Au1 K1 Te3 Th1 [Cmcm, No. 63] by r2SCAN+rVV10 -> NN Au–Te separation 2.77 Å, NN Th–Te separation 3.13 Å, NN K–Te separation 3.52 Å
Ca1 O6 Os1 Sc1 [P-31c, No. 163] by HSE06 -> maximum absolute site-projected moment within Os spheres 0.45 μB
Ca4 O6 Pd1 [R-3c, No. 167] by r²SCAN -> in-plane (ab) hole effective mass 3.4 m_e, c-axis hole effective mass 3.9 m_e
RbPbIn2Br5 [Cmc21] by r2SCAN+rVV10 -> DOS-weighted average of E − E_VBM over occupied In 5s states -2.57 eV, electron occupation of the 5p subshell per indium atom 0.8, electron occupation of the 4p subshell per bromine atom 5.4, DOS-weighted average of E − E_VBM over occupied Br 4p states -2.50 eV
Ni4 O9 Ta2 [P-3c1, No. 165] by r2SCAN+U -> formation energy per atom -2.15 eV per atom
As1 Ba2 Ga1 Te5 [Pnma, No. 62] by r2SCAN+rVV10 -> bulk-to-shear modulus ratio 1.73, P-wave velocity V_P 2.87 km/s, speed of sound (transverse waves) 1.64 km/s, average speed of sound 1.82 km/s, Debye temp. 166 K, κ_L,min 0.32 W/(m·K)
Mo1 O6 Sc1 Sr2 [P21/c, No. 14] by r2SCAN+U -> G-modulus 80.8 GPa, E 208 GPa, Poisson ratio 0.28, crystal density 5.30 g/cc, bulk modulus 160 GPa, universal anisotropy index (5G_V/G_R + K_V/K_R − 6) 0.10
Nb3 Si4 Y2 [P21/c, No. 14] by r²SCAN -> imaginary part of the interband dielectric function at 0.5 eV 45, imaginary part of the interband dielectric function at 0.75 eV 32, imaginary part of the interband dielectric function at 1 eV 32, imaginary part of the interband dielectric function at 1.25 eV 28, imaginary part of the interband dielectric function at 1.5 eV 22, imaginary part of the interband dielectric function at 2 eV 17
Ba1 Mg9 Zn3 [C2/m, No. 12] by r²SCAN (remark: metallic, and in good metals electrons carry most of the heat) -> bulk-to-shear modulus ratio 1.47, P-wave velocity V_P 4.95 km/s, speed of sound (transverse waves) 2.96 km/s, average speed of sound 3.27 km/s, Debye temp. 346 K, κ_L,min 0.76 W/(m·K)
La2Ru4IrB4 [Fmmm] by r²SCAN -> average atomic basin volume of lanthanum from Bader analysis 19.5 Å^3, average atomic basin volume of ruthenium from Bader analysis 16.0 Å^3, average atomic basin volume of iridium from Bader analysis 19.7 Å^3, average atomic basin volume of boron from Bader analysis 8.9 Å^3
Br6 Ni1 Tc1 [P-31m, No. 162] by r2SCAN+U+rVV10 -> V_zz(Ni) 0.197 ×10²¹ V/m², asymmetry parameter η of the Ni EFG tensor 0.12, magnitude of the Ni quadrupole coupling constant 0.771 MHz, highest nuclear quadrupole resonance frequency of nickel 0.387 MHz, V_zz(Tc) -0.04 ×10²¹ V/m², asymmetry parameter η of the Tc EFG tensor 0.08
Ag1 Cu4 F8 [C2/m, No. 12] by r²SCAN -> net magnetization 0.18 T, spin polarization P at the Fermi energy -100 %